Calculated properties

r2SCAN+rVV10 predicts that the reaction Si-OH + NH3 → Si-NH2 + H2O of one molecule with one Si-OH bond in amorphous SiO2 containing one OH for every six silicon atoms (simulated as Si36O75H6) (at one 1.61 Å bond picked as typical, with the attacked Si bonded to 4 O, and the leaving O to 1 H and 1 Si at an angle of 119° to the bond, in the product) (remark: the glass is a bond-switching model) has a distance from the attacked Si to the molecule's N of 1.68 Å.